## HfTiRh2 (I4/mmm)
r2SCAN results
modulus of rigidity (G): 32 GPa
tensile modulus: 91 GPa

## AlB12C6N10 (Amm2)
r2SCAN results
modulus of rigidity (G): 85 GPa
tensile modulus: 205 GPa